rev-vdW-DF2 predicts that H2O adsorbed on Cu(111) has a zero-point energy change on adsorption of 0.06 eV, a net Bader charge on the adsorbate of 0.01 e, a work function change on adsorption (one adsorbate per 0.9 nm²) of -0.50 eV and a highest harmonic wavenumber of the adsorbate of 3679 cm-1.
r2SCAN meta-GGA gives an In atom (neighbours O at 2.16, 2.29, 2.32, 2.39 and 2.52 Å; nearest metal Ga at 3.06 Å; 2.62 Å from the defect) with the most spin in its sphere at an O vacancy (charge +1; the missing O was bonded to 1 In, 1 Ga and 1 Zn; nearest metals Ga at 1.9 Å, Zn at 2.0 Å, In at 2.6 Å, In at 3.1 Å and Ga at 3.4 Å) in amorphous In-Ga-Zn oxide (In:Ga:Zn = 1:2:1) (remark: a learned potential made the glass; this form is never the stable one in HSE06) a net s spin on the atom (in its PAW sphere) of 0.217 electrons, a net p spin on the atom (in its PAW sphere) of 0.065 electrons and a net d spin on the atom (in its PAW sphere) of 0.000 electrons.
rev-vdW-DF2 on r2SCAN+rVV10 geometries predicts that Nb single atom + V_S(top) in free-standing 1T-ZrS2 monolayer (remark: the same calculation in r2SCAN+rVV10 missed its lab check) has a binding energy (at its deepest site, against the free atom, positive if bound) of 5.99 eV, an energy relative to the free atom (at the transition state for passing through) of -4.01 eV, an energy relative to an adatom on the pristine sheet (at its deepest site) of -0.21 eV and an energy relative to an adatom on the pristine sheet (at the transition state for passing through) of 1.78 eV.
r2SCAN+rVV10 predicts that the perovskite phase of KTaO3 ((001) epilayer, +1% equibiaxial strain, Amm2, pseudocubic axes chosen so that a ≤ b) (remark: this method missed its lab check; the cell is polar, so this may be a frozen ferroelectric's response; r2SCAN+rVV10 missed a lab check of how strain shifts anatase's soft mode; the soft mode is very sensitive to the pseudopotentials) has a soft-mode frequency along a of 108 cm-1, a soft-mode frequency along b of 108 cm-1, a soft-mode frequency along c of 139 cm-1, a soft-mode share of the ionic permittivity along a of 0.54, a soft-mode share of the ionic permittivity along b of 0.56 and a soft-mode share of the ionic permittivity along c of 0.79.
ωB97X-D3(BJ) predicts that gaseous In(EtCp)Me2⁻ (doublet, rearranged, anion of: (ethylcyclopentadienyl)dimethylindium) has a Hirshfeld charge on the In atom of 0.22 e and a Hirshfeld spin population on the In atom of 0.68.
HSE06 hybrid DFT predicts that Zn/Mo co-substituted wurtzite GaN with cation-site fractions of 6.25% Zn and 2.08% Mo (fully relaxed Ga44Zn3MoN48 supercell, one special quasi-random structure) (remark: not checked against measurements) has a static permittivity perpendicular to c (at fixed strain) of 9.96 and a static permittivity along c (at fixed strain) of 11.61.
r2SCAN meta-GGA predicts that F on O's site next to Si on Zr's site in monoclinic ZrO2 (P21/c) (charge +1, on the O site with 3 Zr at 2.05 to 2.16 Å, atom: F with 2 Zr at 2.15 to 2.24 Å, 3 O at 2.57 to 2.75 Å and 1 Si at 2.59 Å, part of the defect) has a Bader charge of F (ground state) of -0.80 e.
scalar-relativistic PBE0 predicts that an isolated W⁰–Bi⁰ atom pair (energy: CM frame, scattering: classical, potential: repulsive part, state: lowest found) (remark: not checked against measurements) has a momentum-transfer cross section (at 100 eV) of 6.13 Å², a momentum-transfer cross section (at 300 eV) of 3.98 Å², a momentum-transfer cross section (at 1000 eV) of 2.32 Å² and a momentum-transfer cross section (at 3000 eV) of 1.35 Å².